First-principles data

NbSnS4 (space group P2/m)
functional: r2SCAN+D3(BJ)-ATM
heat of formation: -0.85 eV per atom

HgMg5S4Se2 (space group Cm)
functional: PW91
remark: doubtful: it includes the strain energy of another functional's geometry
heat of formation: -1.23 eV per atom

C11b niobium disilicide
functional: r²SCAN
remark: doubtful: it includes the strain energy of another functional's geometry
heat of formation: -0.41 eV per atom
measured: NbSi2 (P6222): formation enthalpy -0.464 eV/atom (298 K)

Ti3Cr2N5 (space group C2/m)
functional: PBEsol
heat of formation: -1.40 eV per atom

YRe2SiC (space group Cmcm)
functional: rev-vdW-DF2
heat of formation: -0.46 eV per atom

Sn2S3Se (space group Pmc2_1)
functional: PET-OMAD-S (machine-learned potential)
remark: doubtful: it includes the strain energy of another functional's geometry
heat of formation: -0.41 eV per atom

Al2PAs (space group Pmn2_1)
functional: rSCAN
remark: doubtful: it includes the strain energy of another functional's geometry
heat of formation: -0.70 eV per atom

ZrTiAs2Br2 (space group P2/m), 2D form, layer count 1
functional: PET-OMAD-S (machine-learned potential)
remark: doubtful: it includes the strain energy of another functional's geometry
heat of formation: -0.83 eV per atom

MgAg3 (space group I4/mmm)
functional: PBE
remark: doubtful: it includes the strain energy of another functional's geometry
heat of formation: -0.13 eV per atom

In3GaSe2S4 (space group P1)
functional: LDA
heat of formation: -0.60 eV per atom

ZrSeTe (space group P3m1)
functional: PBE+D3(BJ)
heat of formation: -1.11 eV per atom

Ge3Si (space group P3m1)
functional: LDA
remark: doubtful: it includes the strain energy of another functional's geometry
heat of formation: 0.04 eV per atom

Mg3ZnGe4Te12 (space group Pm)
functional: PBEsol
heat of formation: -0.20 eV per atom

Mg3Zn4CdS8 (space group Pm)
functional: r²SCAN
remark: doubtful: it includes the strain energy of another functional's geometry
heat of formation: -1.18 eV per atom

PbGeO2 (space group Pc), 2D form, layer count 1
functional: r2SCAN+rVV10
remark: doubtful: it includes the strain energy of another functional's geometry
heat of formation: -1.30 eV per atom

Li2TaNbO6 (space group Fm-3m)
functional: LDA
heat of formation: -2.81 eV per atom